Computed values

PBEsol run on SiO2(101) (α-cristobalite, 4.9 single silanols/nm²), band of the C-H stretch of CH bonded to two C and Ru (4 modes per cell) at the reacting site after the step O-H* + Ru(EtCp)(dmpd) → O-Ru(EtCp)* + Hdmpd (dmpd = 2,4-dimethylpentadienyl), 1.6 nm² supercell (remark: not checked against measurements; the product may have lower forms; rough, from few k-points) finished: infrared intensity (per cell, summed over both in-plane directions) = 8.9 km/mol